Task: estimate the rev-vdW-DF2 result for C₂H₆* dissociation to C₂H₅* + H* on the RhAl(110) surface exposing both Al and Rh (remark: this method missed its lab check).
Answer: intrinsic activation energy of the surface step, from the adsorbed reactant 0.79 eV and energy of the activated complex relative to the reactant in the gas phase 0.55 eV

Task: estimate the r2SCAN+rVV10 result for charge-compensated Sr-doped HfO₂, space group Pbcn (No. 60), 3.12% cation-site doping, 1.56% of O sites vacant (clamped to the polar phase's (001) plane at -1% biaxial strain, in its own lowest orientation, one quasi-random Hf31SrO63 cell) (remark: not checked against measurements).
Answer: shortest lattice parameter of the pseudocubic cell 4.972 angstrom, pseudocubic lattice parameter bpc, with apc ≤ bpc ≤ cpc 5.191 angstrom and maximum pseudocubic lattice parameter 5.618 angstrom